DFT results

formula & space group & method & remark & formation energy [eV per atom] & observed \\
\hline
monoclinic Cu2TaNbO6 & C2/m & r²SCAN & - & -2.21 & - \\
CaFeO4 & I41/a & PBEsol & doubtful: two programs disagree under PBEsol & -1.74 & - \\
monoclinic K3Al2GaSb3H3 & Cm & LDA & doubtful: it includes the strain energy of another functional's geometry & -0.37 & - \\
half-Heusler VCoGe & - & PBEsol & - & -0.44 & - \\
orthorhombic NiP2 & Pnnm & PBEsol & - & -0.49 & NiP2 (C2/c): formation enthalpy -0.578 eV/atom (298 K) \\
LuZr3 & P-6m2 & r²SCAN & - & 0.02 & - \\
GeSc2Te4 & R-3m & r2SCAN+rVV10 & - & -0.98 & - \\
orthorhombic AgInSb2 & Pmm2 & optB88-vdW & doubtful: it includes the strain energy of another functional's geometry & 0.18 & - \\
rhombohedral ordered HgSe0.8Te0.2 & R3m & AM05 & doubtful: it includes the strain energy of another functional's geometry & -0.21 & - \\
orthorhombic Y2Si3 & Imm2 & rSCAN & - & -0.70 & - \\
tetragonal MoPb2 & I4/mcm & WC & doubtful: it includes the strain energy of another functional's geometry & 0.34 & - \\
tetragonal AgV2Ga4 & I4/mmm & AM05 & - & -0.09 & - \\